{"formula": "CuTiO3 (copper titanate)", "sg": "P-1, no. 2", "xc": "sX-LDA", "calculated lowest direct bandgap [eV]": 4.809, "max. atomic spin moment ms [μ_B]": 0.838}